Simulation summary

Q: What does LAK on r2SCAN+rVV10 geometries give for S-substituted 2H-WSe2 (P63/mmc, 2.08% of Se replaced, N_S = 6.7×10²⁰ cm⁻³) (layered bulk crystal, periodic neutral dopants, pristine r2SCAN+rVV10 cell, no SOC) (remark: not checked against measurements)?
A: The conduction-band velocity normalised to the undoped value, after correction for supercell folding, at the energy to which one electron per dopant would fill the band is 0.99, the spectral weight retained by the unfolded CB at the energy that one electron per dopant would fill it to is 100 %, the S-projected weight of the conduction band at the E_F expected for one electron per dopant is 0.4 % and the fraction of the conduction band on the replaced host atom prior to doping, at the filling level for one electron per dopant is 0.5 %.